Calculated properties

| Compound | Symmetry | Case | Method | Result |
|---|---|---|---|---|
| FeCoB2 | Pmc21 | +2.4% uniaxial strain along [001], other dimensions held | DFT (PBE) | mean nearest-neighbour (NN) spacing 1.963 Å; shortest Co–neighbor distance in the first coordination shell 2.102 Å; distance from Co to its farthest first-shell neighbor 2.162 Å |
| Ga$_2$In$_2$P$_3$As | R3m | +3% [0001] uniaxial strain, lateral dimensions fixed | r2SCAN meta-GGA | mean nearest-neighbour (NN) spacing 2.472 Å; shortest In–neighbor distance in the first coordination shell 2.531 Å; distance from In to its farthest first-shell neighbor 2.675 Å |
| zirconium niobium silicide (ZrNbSi$_4$) | Amm2 | constrained to the TiNbSi$_4$ lattice | DFT (PBEsol) | mean nearest-neighbour (NN) spacing 2.493 Å; mean distance between the zirconium site and the 10 closest atoms 2.688 Å |
| Au-Ag compound Au$_2$Ag | P6$_3$/mmc | constrained to the Au$_2$Cu lattice | DFT (PBEsol) | mean nearest-neighbour (NN) spacing 2.607 Å; mean distance between the silver site and the 11 closest atoms 2.768 Å |
| lanthanum yttrium aluminum oxide (LaYAl$_2$O$_6$) | P4/mmm | +1.6% [001] uniaxial strain, lateral dimensions fixed | DFT (PBEsol) | mean nearest-neighbour (NN) spacing 2.023 Å; shortest Al–neighbor distance in the first coordination shell 1.864 Å; distance from Al to its farthest first-shell neighbor 1.889 Å |
| Na2MgZn | P63/mmc | on the lattice of Na2MgCd | DFT-LDA | mean nearest-neighbour (NN) spacing 3.005 Å; mean distance between the zinc site and the 11 closest atoms 3.163 Å |
| Cu3Au-type Pt$_3$Zn | - | constrained to the NiPt$_3$ lattice | DFT (PBE) | mean nearest-neighbour (NN) spacing 2.741 Å; mean distance between the zinc site and the 12 closest atoms 2.741 Å |
| ordered CuCl$_{0.25}$I$_{0.75}$ | Cm | under +1.8% shear between [001] and [010] | DFT (PBEsol) | mean nearest-neighbour (NN) spacing 2.444 Å; shortest Cl–neighbor distance in the first coordination shell 2.329 Å; distance from Cl to its farthest first-shell neighbor 2.418 Å |
| ordered Zr$_{0.5}$Ti$_{0.5}$O$_2$ | Cmmm | constrained to the GeTiO$_4$ lattice | DFT (PBE) | mean nearest-neighbour (NN) spacing 1.909 Å; mean distance between the zirconium site and the 6 closest atoms 2.007 Å |
| Ga4AlPAs4 | R3m | +2% biaxial strain in the (0001) plane, other dimensions held | DFT (PBEsol) | mean nearest-neighbour (NN) spacing 2.448 Å; shortest P–neighbor distance in the first coordination shell 2.373 Å; distance from P to its farthest first-shell neighbor 2.449 Å |
| aluminium phosphide (AlP) | P6$_3$mc | constrained to the AlAs lattice | DFT (PBEsol) | mean nearest-neighbour (NN) spacing 2.455 Å; mean distance between the phosphorus site and the 4 closest atoms 2.459 Å |
| Mo2F5 | C2/c | on the lattice of Cr2F5 | DFT (PBEsol) | mean nearest-neighbour (NN) spacing 2.016 Å; average distance from the Mo site to its first coordination shell 2.028 Å |
| ordered In$_{0.75}$Ga$_{0.25}$Se | P3m1 | (0001) in-plane biaxial strain of +1%, no out-of-plane cell relaxation | rev-vdW-DF2 | mean nearest-neighbour (NN) spacing 2.637 Å; shortest In–neighbor distance in the first coordination shell 2.643 Å; distance from In to its farthest first-shell neighbor 2.807 Å |
| ordered Sn$_{0.1}$Si$_{0.4}$Ge$_{0.5}$ | I$\bar{4}$ | +2% [100] uniaxial strain, lateral dimensions fixed | r2SCAN meta-GGA | mean nearest-neighbour (NN) spacing 2.437 Å; shortest Sn–neighbor distance in the first coordination shell 2.627 Å; distance from Sn to its farthest first-shell neighbor 2.637 Å |
| IrAsS | Pmn2$_1$ | constrained to the IrPS lattice | DFT-LDA | mean nearest-neighbour (NN) spacing 2.275 Å; mean distance between the arsenic site and the 4 closest atoms 2.339 Å |
| MoWS$_2$Se$_2$ | Pm | (001) in-plane biaxial strain of +3%, no out-of-plane cell relaxation | r2SCAN+D3(BJ) | mean nearest-neighbour (NN) spacing 2.464 Å; shortest Mo–neighbor distance in the first coordination shell 2.429 Å; distance from Mo to its farthest first-shell neighbor 2.558 Å |